DFT results

formula & space group & system & theory & result & measured \\
\hline
RuCuBa$_{4}$O$_{8}$ & C2/m, monoclinic & - & r2SCAN & mass density 6.49 g cm⁻³; atomization energy per atom 5.13 eV/atom; D(E$_{F}$) 0.20 per eV per atom & - \\
GaCuFe$_{6}$ & Fm-3m, cubic & - & r2SCAN & mass density 8.13 g cm⁻³; energy relative to competing phases 65 meV atom⁻¹; atomization energy per atom 4.34 eV/atom; D(E$_{F}$) 0.72 per eV per atom & - \\
AgIBr & Cmce, orthorhombic & - & r2SCAN+rVV10 & mass density 5.79 g cm⁻³; atomization energy per atom 2.30 eV/atom & - \\
RhCoMnSi & F-43m, cubic & - & r2SCAN & mass density 8.35 g cm⁻³; energy relative to competing phases 21 meV atom⁻¹; atomization energy per atom 5.11 eV/atom; D(E$_{F}$) 0.23 per eV per atom & - \\
A15 W & - & - & r2SCAN & mass density 18.87 g cm⁻³; energy relative to competing phases 113 meV atom⁻¹; D(E$_{F}$) 0.30 per eV per atom & density 19 g/cm³ (β (A15)) \\
Ac2Pt3Si & P6/mmm & - & r2SCAN & mass density 12.22 g cm⁻³; atomization energy per atom 5.98 eV/atom; D(E$_{F}$) 0.623 per eV per atom & - \\
Sr2NiFeO6 & Fm-3m & - & r2SCAN & mass density 5.84 g cm⁻³; energy relative to competing phases 68 meV atom⁻¹; atomization energy per atom 5.04 eV/atom; D(E$_{F}$) 0.34 per eV per atom & - \\
Mn$_{2}$SrO$_{4}$ & P2$_{1}$/c, monoclinic & - & r2SCAN+U+rVV10 & mass density 4.80 g cm⁻³; energy relative to competing phases 26 meV atom⁻¹ & - \\
Sn$_{2}$Mn$_{2}$Li$_{3}$S$_{8}$ & P2, monoclinic & - & r2SCAN & mass density 3.01 g cm⁻³; energy relative to competing phases 79 meV atom⁻¹; atomization energy per atom 3.67 eV/atom & - \\
La$_{2}$AgKS$_{4}$ & Cmcm, orthorhombic & - & r2SCAN+D3 & mass density 4.33 g cm⁻³ & - \\
URuGe & Pnma & no spin & r2SCAN & mass density 12.78 g cm⁻³; atomization energy per atom 5.62 eV/atom; D(E$_{F}$) 1.411 per eV per atom & - \\
CuBa$_{2}$SbO$_{6}$ & P4/mmm, tetragonal & - & r2SCAN & mass density 6.98 g cm⁻³; atomization energy per atom 4.75 eV/atom; D(E$_{F}$) 0.303 per eV per atom & - \\
LaBiReO5 & C2/m & no spin & r2SCAN & mass density 8.59 g cm⁻³; atomization energy per atom 5.72 eV/atom & - \\
AgPd & Fd-3m, cubic & - & r2SCAN & mass density 11.17 g cm⁻³; energy relative to competing phases -22 meV atom⁻¹; atomization energy per atom 3.56 eV/atom; D(E$_{F}$) 0.53 per eV per atom & - \\
BiCsO$_{2}$ & C2/c, monoclinic & - & PBE & mass density 5.91 g cm⁻³; atomization energy per atom 3.70 eV/atom & - \\
Al$_{2}$Li$_{13}$Si$_{2}$ & R-3m, rhombohedral & - & PBE & mass density 1.23 g cm⁻³; energy relative to competing phases 18 meV atom⁻¹; atomization energy per atom 2.35 eV/atom; D(E$_{F}$) 0.25 per eV per atom & - \\